DFT results

conversion of the ring substituent C(C)(CH₂) to C(C)(CH) in adsorbed cyclo[C(C(C)(CH₂))CHCHC(CH₂)CHCH] by O*, with formation of OH*, on Ru(0001) was studied in r2SCAN+rVV10//rev-vdW-DF2 (remark: not checked against measurements), where its reaction energy for separately adsorbed reactants and products equals 0.86 eV.

The reaction MoOF4 → MoOF3* + F* at a full inhibitor layer of acetylacetone (enol) (bound by Hacac → C5H7O2* + ½ H2; 3.3 per nm²) on bare molybdenum(110) (slab cell with a surface area of 1.54 nm²) was studied in rev-vdW-DF2//r2SCAN+rVV10 (remark: not checked against measurements; other bonds change too), where its reaction energy to the adsorbed products, relative to the separated reactants equals -0.49 eV.